[MS2] BiSbTe3, two-dimensional structure, uniaxial ε = +4% along the shortest lattice translation: orientationally averaged effective hole mass (harmonic average) = 0.377 mₑ, strain energy = 8.335 meV/atom, uniaxial stress (tension positive) = 2.060 N/m
[GGA-PBEsol] Cu2CoSiSe4 (Pmn21) (remark: not the ground state): density of electronic states g(E) within roughly 0.4 eV on either side of the Fermi level = 0.454 states/eV per atom, near-E_F spin polarization = -55.29 %, largest atomic spin magnetic moment = 1.966 μB
[HSE06 hybrid DFT] Hf5TiRh8In2 (P2/m), -1.2% biaxial strain in the (100) plane: computed energy gap = 0.00 eV
[MS0] calcium pyroniobate (C2/m) (remark: doubtful): electron effective mass m* = 2.57 mₑ
[SevenNet-l3i5 (machine-learned potential)] silver dicyanamide (Pnma), +3% isotropic strain within the (001) plane (remark: doubtful: it relaxed to a cell whose proportions differ from the given one's by over 8%): strain energy = 1.706 meV/atom, ⟨σ_∥⟩ (tension positive) = 0.543 GPa
[LAK] IrPb2 (Fm-3m): volume = 26.0 A^3/atom
[rev-vdW-DF2] Zr2GeSbTe2 (P-4m2): density of electronic states g(E) within roughly 0.2 eV on either side of the Fermi level = 0.371 states/eV per atom
[DFT-LDA] ZrS2, sheet: IP = 6.50 eV